Simulation summary

SC16 gallium arsenide(110) surface [Pa-3, No. 205], 4.9 Å film; Tersoff (force field) (remark: doubtful: the cells may differ in a second way, such as a distortion that only some of them made, so their differences needn't come from the stated change); surface energy 0.76 J/m²; vs experiment: GaAs (F-43m): surface energy 0.87 J/m² ((110) face, fracture energy, fracture experiments)
Au$_2$CuSn(110) surface [P4mm, No. 99], 7.5 Å film; DFT-r2SCAN (remark: doubtful: it includes the strain energy of another functional's geometry); surface energy 0.52 J/m²
L12 Pd$_3$Au(111) surface [Pm-3m, No. 221], 4.5 Å film; DFT-PBEsol; surface energy 1.54 J/m²
HfZrCN [R3m], (11-20) surface, 4.9 Å film; MACE-MPA-0 (machine-learned potential); surface energy 3.00 J/m²
Ru$_3$Co$_2$NiAl$_6$(10-10) surface [P-3m1, No. 164], 7.1 Å film; DFT-PBEsol; surface energy 2.87 J/m²
hafnium titanate(100) surface [C2/m, No. 12], 10.0 Å film; DFT-r2SCAN (remark: doubtful: it includes the strain energy of another functional's geometry); surface energy 1.37 J/m²
nickeline (nickel arsenide) [P6$_3$/mmc, No. 194], (11-20) slab, 7.2 Å film; PET-OMat-S (machine-learned potential); surface energy 0.97 J/m²
zinc metastannate(001) surface [C2/m, No. 12], 7.5 Å film; SevenNet-l3i5 (machine-learned potential); surface energy 0.78 J/m²
SnPb$_2$CGe$_2$(100) surface [I-4m2, No. 119], 8.3 Å film; rev-vdW-DF2 (remark: doubtful: it includes the strain energy of another functional's geometry); surface energy 0.62 J/m²
PtNi3 [C2/m], (001) surface, 8.5 Å film; MEAM (force field); surface energy 1.70 J/m²
NbW$_2$Si$_6$(100) surface [C2/m, No. 12], 16.0 Å film; DFT-PBE; surface energy 2.22 J/m²
TaWMo(11-20) surface [P3m1, No. 156], 6.8 Å film; DFT-PBE; surface energy 3.01 J/m²
KLaAl$_8$(010) surface [C2/m, No. 12], 8.9 Å film; DFT-PBE; surface energy 0.80 J/m²
lautite (CuAsS), (001) slab, 10.7 Å film; RPBE (remark: doubtful: it includes the strain energy of another functional's geometry); surface energy 0.73 J/m²
lanthanum cobaltite(11-20) surface [R-3c, No. 167], 10.8 Å film; PET-MAD-S 1.6 (machine-learned potential); surface energy 1.49 J/m²
Sc$_3$InN$_4$(010) surface [C2/m, No. 12], 4.9 Å film; DFT-PBE; surface energy 2.52 J/m²
WMo(010) surface [Cmmm, No. 65], 8.9 Å film; optB86b-vdW (remark: doubtful: it includes the strain energy of another functional's geometry); surface energy 3.41 J/m²
rutile germanium dioxide(100) surface [P4$_2$/mnm, No. 136], 6.6 Å film; DFT-PBEsol; surface energy 1.10 J/m²
TaNbRu$_2$(110) surface [P4/mmm, No. 123], 8.7 Å film; DFT (LDA) (remark: doubtful: it includes the strain energy of another functional's geometry); surface energy 2.79 J/m²
TaNbC$_2$(110) surface [P4/mmm, No. 123], 6.7 Å film; DFT-PBEsol; surface energy 1.77 J/m²
YScN2 [C2/m], (010) surface, 8.3 Å film; DFT-r2SCAN; surface energy 2.57 J/m²
MgCuAl$_2$(001) surface [Cmcm, No. 63], 7.0 Å film; BLYP (remark: doubtful: it includes the strain energy of another functional's geometry); surface energy 1.03 J/m²
ScAlGaN3 [C2/c], (010) surface, 13.9 Å film; DFT-r2SCAN (remark: doubtful: it includes the strain energy of another functional's geometry); surface energy 2.02 J/m²
InGaS$_3$(11-20) surface [R3c, No. 161], 12.7 Å film; r²SCAN+D3(BJ)-ATM (remark: doubtful: it includes the strain energy of another functional's geometry); surface energy 0.28 J/m²
MgZn$_4$O$_5$(100) surface [C2/m, No. 12], 17.4 Å film; DFT-PBEsol; surface energy 2.03 J/m²
BaNi$_2$P$_2$(100) surface [I4/mmm, No. 139], 7.9 Å film; DFT-PBE; surface energy 0.76 J/m²
CrCo(110) surface [P4/mmm, No. 123], 6.9 Å film; MEAM (force field); surface energy 1.90 J/m²
Ba$_2$IrO$_4$(001) surface [I4/mmm, No. 139], 13.1 Å film; DFT-r2SCAN (remark: doubtful: it includes the strain energy of another functional's geometry); surface energy 0.44 J/m²
PtPdSi$_2$(100) surface [Pmn2$_1$, No. 31], 5.3 Å film; PET-MAD-S 1.6 (machine-learned potential); surface energy 1.51 J/m²
Ti2SiTe6 [C2/m], (010) surface, 7.3 Å film; revPBE (remark: doubtful: it includes the strain energy of another functional's geometry); surface energy 0.22 J/m²
RuNiSi2 [P21], (001) surface, 9.1 Å film; PET-OMat-S (machine-learned potential); surface energy 1.81 J/m²
Al$_4$GeO$_8$(001) surface [C2/m, No. 12], 7.6 Å film; rigid-ion Morse (force field); surface energy 2.21 J/m²